{"formula": "monoclinic Cu₂AgAu₂Zn₂", "sg": "No. 12", "xc": "r²SCAN", "free-carrier plasma energy without interband screening [eV]": 7.62, "minimum Drude plasma frequency over polarization directions [eV]": 6.71, "−ε′/ε″ (633 nm)": 3.0, "percentage of solar radiation absorbed by an opaque slab [%]": 19, "visible light transmittance of a 10 nm film [%]": 43, "hyperbolic window width [eV]": 0.00}
{"formula": "tetragonal Pt₂PdSn", "sg": "No. 123", "xc": "r²SCAN", "free-carrier plasma energy without interband screening [eV]": 2.36, "minimum Drude plasma frequency over polarization directions [eV]": 2.13, "lowest plasmon energy [eV]": 19.55, "−ε′/ε″ (633 nm)": 0.05, "percentage of solar radiation absorbed by an opaque slab [%]": 40, "visible light transmittance of a 10 nm film [%]": 13}
{"formula": "rhombohedral Nb₃Cr₈Al", "sg": "No. 160", "xc": "r²SCAN", "free-carrier plasma energy without interband screening [eV]": 3.32, "minimum Drude plasma frequency over polarization directions [eV]": 2.97, "lowest plasmon energy [eV]": 11.73, "percentage of solar radiation absorbed by an opaque slab [%]": 37, "visible light transmittance of a 10 nm film [%]": 10, "hyperbolic window width [eV]": 0.00}
{"formula": "MgRhSn3", "sg": "C2/m", "xc": "r²SCAN", "free-carrier plasma energy without interband screening [eV]": 3.56, "minimum Drude plasma frequency over polarization directions [eV]": 3.18, "lowest plasmon energy [eV]": 13.67, "−ε′/ε″ (633 nm)": 0.03, "percentage of solar radiation absorbed by an opaque slab [%]": 38, "visible light transmittance of a 10 nm film [%]": 18}
{"formula": "Y4Rh7P6", "sg": "Im-3m", "xc": "r²SCAN", "free-carrier plasma energy without interband screening [eV]": 2.70, "lowest plasmon energy [eV]": 18.19, "percentage of solar radiation absorbed by an opaque slab [%]": 48, "visible light transmittance of a 10 nm film [%]": 22, "mean imaginary dielectric constant ε₂ due to interband transitions at wavelengths of 800 to 2500 nm": 29}
{"formula": "Sr2Rh2CuGe3", "sg": "Amm2", "xc": "r²SCAN", "free-carrier plasma energy without interband screening [eV]": 3.17, "minimum Drude plasma frequency over polarization directions [eV]": 2.86, "lowest plasmon energy [eV]": 13.78, "−ε′/ε″ (633 nm)": 0.04, "percentage of solar radiation absorbed by an opaque slab [%]": 49, "visible light transmittance of a 10 nm film [%]": 34}
{"formula": "orthorhombic NbV₂Ir", "sg": "No. 40", "xc": "r²SCAN", "free-carrier plasma energy without interband screening [eV]": 3.91, "minimum Drude plasma frequency over polarization directions [eV]": 3.85, "lowest plasmon energy [eV]": 10.46, "−ε′/ε″ (633 nm)": 0.13, "percentage of solar radiation absorbed by an opaque slab [%]": 34, "visible light transmittance of a 10 nm film [%]": 11}
{"formula": "rhombohedral Ca₂Rh₃As", "sg": "No. 166", "xc": "r²SCAN", "free-carrier plasma energy without interband screening [eV]": 3.93, "minimum Drude plasma frequency over polarization directions [eV]": 3.63, "lowest plasmon energy [eV]": 10.46, "−ε′/ε″ (633 nm)": 0.43, "percentage of solar radiation absorbed by an opaque slab [%]": 39, "visible light transmittance of a 10 nm film [%]": 28}
{"formula": "tetragonal LaNb₂Ge₂", "sg": "No. 139", "xc": "r²SCAN", "free-carrier plasma energy without interband screening [eV]": 3.59, "minimum Drude plasma frequency over polarization directions [eV]": 1.93, "lowest plasmon energy [eV]": 16.02, "percentage of solar radiation absorbed by an opaque slab [%]": 47, "visible light transmittance of a 10 nm film [%]": 21, "hyperbolic window width [eV]": 0.23}
{"formula": "YAgP2", "sg": "P4/nmm", "xc": "r²SCAN", "free-carrier plasma energy without interband screening [eV]": 4.94, "minimum Drude plasma frequency over polarization directions [eV]": 1.03, "lowest plasmon energy [eV]": 16.64, "percentage of solar radiation absorbed by an opaque slab [%]": 48, "visible light transmittance of a 10 nm film [%]": 36, "hyperbolic window width [eV]": 1.06}
{"formula": "tetragonal Mg₂Pt₈Sb", "sg": "No. 123", "xc": "r²SCAN", "free-carrier plasma energy without interband screening [eV]": 4.59, "minimum Drude plasma frequency over polarization directions [eV]": 4.03, "lowest plasmon energy [eV]": 20.52, "−ε′/ε″ (633 nm)": 0.47, "percentage of solar radiation absorbed by an opaque slab [%]": 32, "visible light transmittance of a 10 nm film [%]": 16}
{"formula": "monoclinic AgPdSe₄", "sg": "No. 13", "xc": "r²SCAN", "free-carrier plasma energy without interband screening [eV]": 2.58, "minimum Drude plasma frequency over polarization directions [eV]": 2.28, "lowest plasmon energy [eV]": 18.38, "percentage of solar radiation absorbed by an opaque slab [%]": 57, "visible light transmittance of a 10 nm film [%]": 30, "hyperbolic window width [eV]": 0.00}
{"formula": "tetragonal BaPdIn₃", "sg": "No. 107", "xc": "r²SCAN", "free-carrier plasma energy without interband screening [eV]": 5.00, "minimum Drude plasma frequency over polarization directions [eV]": 4.44, "lowest plasmon energy [eV]": 10.18, "−ε′/ε″ (633 nm)": 0.96, "percentage of solar radiation absorbed by an opaque slab [%]": 35, "visible light transmittance of a 10 nm film [%]": 40}
{"formula": "NiRhCu6", "sg": "Amm2", "xc": "r²SCAN", "free-carrier plasma energy without interband screening [eV]": 4.07, "minimum Drude plasma frequency over polarization directions [eV]": 3.21, "−ε′/ε″ (633 nm)": 0.59, "percentage of solar radiation absorbed by an opaque slab [%]": 32, "visible light transmittance of a 10 nm film [%]": 22, "hyperbolic window width [eV]": 0.00}
{"formula": "tetragonal MgMn₂RuC", "sg": "No. 123", "xc": "r²SCAN", "free-carrier plasma energy without interband screening [eV]": 3.57, "minimum Drude plasma frequency over polarization directions [eV]": 3.40, "lowest plasmon energy [eV]": 15.32, "percentage of solar radiation absorbed by an opaque slab [%]": 48, "visible light transmittance of a 10 nm film [%]": 28, "hyperbolic window width [eV]": 0.00}
{"formula": "tetragonal PtCu₂", "sg": "No. 141", "xc": "r²SCAN", "free-carrier plasma energy without interband screening [eV]": 5.01, "minimum Drude plasma frequency over polarization directions [eV]": 4.13, "−ε′/ε″ (633 nm)": 0.61, "percentage of solar radiation absorbed by an opaque slab [%]": 31, "visible light transmittance of a 10 nm film [%]": 23, "hyperbolic window width [eV]": 0.00}